DFT results

[r²SCAN+D3(BJ)] trigonal NbS5Te3W3 (No. 156): DOS near EF (about ±0.4 eV) = 0.266 states/eV per atom